First-principles data

cleavage of the InBr–F bond in gas-phase InFBr
functional: ωB97M-V//ωB97X-D3(BJ)
remark: not checked against measurements
ΔE_diss(0 K): 2.77 eV

reaction C2F4(g) → 2 CF2(g), parent molecule: tetrafluoroethylene
functional: B2GP-PLYP-D3(BJ)//ωB97X-D3(BJ)
remark: not checked against measurements
ΔE_diss(0 K): 2.98 eV

cleavage of the CF3OCF2–H bond in gas-phase CF3OCHF2, parent molecule: difluoromethyl trifluoromethyl ether
functional: CCSD(T)//ωB97X-D3(BJ)
remark: not checked against measurements
ΔE_diss(0 K): 4.48 eV

cleavage of the CHF–Br bond in gas-phase CHFBr
functional: CCSD(T)//ωB97X-D3(BJ)
remark: not checked against measurements
ΔE_diss(0 K): 2.67 eV

gas-phase dissociation SiI(OMe)2 → SiI(OMe) + OCH3
functional: ωB97M-V//ωB97X-D3(BJ)
remark: not checked against measurements
ΔE_diss(0 K): 2.75 eV

gas-phase dissociation Nb(NtBu)(OH)2 → Nb(NtBu)(OH) + OH
functional: ωB97M-V//ωB97X-D3(BJ)
remark: not checked against measurements; a ground state's spin is unsure
ΔE_diss(0 K): 5.38 eV

the gas-phase dissociation ZnMe2(NH3) → ZnMe2 + NH3
functional: ωB97M-V//ωB97X-D3(BJ)
remark: not checked against measurements
ΔE_diss(0 K): 0.26 eV

cleavage of the WHF–F bond in gas-phase WHF2
functional: ωB97M-V//ωB97X-D3(BJ)
remark: not checked against measurements; a ground state's spin is unsure
ΔE_diss(0 K): 5.89 eV

gas-phase dissociation AsH2(NEtMe) → AsH2 + NEtMe
functional: r²SCAN-D4//ωB97X-D3(BJ)
remark: not checked against measurements
ΔE_diss(0 K): 1.98 eV

cleavage of the CClBr–Br bond in gas-phase CClBr2
functional: CCSD(T)//ωB97X-D3(BJ)
remark: not checked against measurements
ΔE_diss(0 K): 2.16 eV

cleavage of the CCl3–Br bond in gas-phase CCl3Br
functional: ωB97M-V//ωB97X-D3(BJ)
remark: not checked against measurements
ΔE_diss(0 K): 2.19 eV

the gas-phase dissociation Se(OEt) → Se + OEt
functional: ωB97M-V//ωB97X-D3(BJ)
remark: not checked against measurements; a structure keeps a stray imaginary mode
ΔE_diss(0 K): 2.33 eV

gas-phase dissociation ZnMe(dmp) → ZnMe + dmp, dmp: 3-dimethylaminopropyl
functional: B2GP-PLYP-D3(BJ)//ωB97X-D3(BJ)
remark: not checked against measurements
ΔE_diss(0 K): 3.31 eV

gas-phase dissociation AlMe2(Me-amd) → AlMe(Me-amd) + CH3, Me-amd: N,N'-dimethylacetamidinato
functional: B2GP-PLYP-D3(BJ)//ωB97X-D3(BJ)
remark: not checked against measurements
ΔE_diss(0 K): 3.59 eV

cleavage of the CF2CN–F bond in gas-phase CF3CN, parent molecule: trifluoroacetonitrile
functional: ωB97M-V//ωB97X-D3(BJ)
remark: not checked against measurements
ΔE_diss(0 K): 5.02 eV

the gas-phase dissociation SiBr2I2 → SiBrI2 + Br
functional: r²SCAN-D4//ωB97X-D3(BJ)
remark: not checked against measurements
ΔE_diss(0 K): 3.52 eV

loss of SH from Al(SH)3 to give Al(SH)2 in the gas phase
functional: CCSD(T)//ωB97X-D3(BJ)
remark: not checked against measurements
ΔE_diss(0 K): 3.97 eV

the gas-phase dissociation PO2(OH) → PO(OH) + O
functional: r²SCAN-D4//ωB97X-D3(BJ)
remark: not checked against measurements
ΔE_diss(0 K): 5.12 eV

cleavage of the WF5–F bond in gas-phase WF6
functional: CCSD(T)//ωB97X-D3(BJ)
remark: not checked against measurements; some of this molecule's thresholds have a large triples correction
ΔE_diss(0 K): 5.01 eV

the gas-phase dissociation ZrCl3(NC4H8) → ZrCl2(NC4H8) + Cl, ligand: pyrrolidino
functional: B2GP-PLYP-D3(BJ)//ωB97X-D3(BJ)
remark: not checked against measurements
ΔE_diss(0 K): 5.08 eV

the gas-phase dissociation Ga(SH) → Ga + SH
functional: ωB97M-V//ωB97X-D3(BJ)
remark: not checked against measurements
ΔE_diss(0 K): 3.53 eV

gas-phase dissociation Mo(acac)2 → Mo(acac) + acac, acac: acetylacetonato
functional: r²SCAN-D4//ωB97X-D3(BJ)
remark: not checked against measurements; a ground state's spin is unsure
ΔE_diss(0 K): 5.43 eV

gas-phase dissociation ZnCl2(NMe3) → ZnCl(NMe3) + Cl
functional: r²SCAN-D4//ωB97X-D3(BJ)
remark: not checked against measurements
ΔE_diss(0 K): 4.63 eV

the gas-phase dissociation Pd(PF3)3 → Pd(PF3)2 + PF3
functional: ωB97M-V//ωB97X-D3(BJ)
remark: not checked against measurements
ΔE_diss(0 K): 0.96 eV